Q: What does r²SCAN + spin-orbit coupling give for YCuP2 [P4/nmm] (r2SCAN structure)?
A: The a-axis ρ₀λ figure of merit in the constant-mean-free-path approximation is 13.2 ×10⁻¹⁶ Ω m², the ρλ along the c axis at constant λ is 303 ×10⁻¹⁶ Ω m² and the ρ0λ from the directionally averaged conductivity in the constant-mean-free-path approximation is 19.4 ×10⁻¹⁶ Ω m².

Task: estimate the DD-PBE0 result for N on O's site in amorphous In-Ga-Zn oxide (In:Ga:Zn = 5:1:6) (at an O site originally bonded to In at 2.03 Å, Zn at 2.05 Å, In at 2.09 Å, Zn at 2.44 Å) (remark: a learned potential made the glass; not checked against measurements, and a related check on crystals missed; a single hole may be bound too weakly; one site in one model).
Answer: donor ionization energy (0/+1) 0.45 eV, (-1/0) level's depth below the conduction band minimum 0.81 eV, (0/+1) level relative to the valence band maximum 2.50 eV and acceptor ionization energy (-1/0) 2.14 eV

Task: estimate the RPA@PBEsol//r²SCAN+rVV10 result for AlMe2Cl adsorbed on a free monolayer of h-BN (coverage 0.74 per nm², intact) (remark: not checked against measurements; counts from the monomer, though the vapour can be largely dimers).
Answer: adsorbate binding energy Eb (more negative = stronger binding) -0.43 eV

Task: estimate the HSE06-D3(BJ)//r²SCAN+rVV10 with a CCSD(T) cluster correction result for the reaction SbH3(g) → SbH2* + H* (dissociative adsorption) at two bonded surface atoms (bare Si and bare Si) on otherwise hydrogen-covered silicon (110) surface (1.25 nm² cell) (remark: r2SCAN+rVV10 missed its lab check on barriers).
Answer: forward reaction barrier from the adsorbed state 0.21 eV, energy of the transition state above the separated reactants -0.32 eV and barrier for the reverse reaction 2.56 eV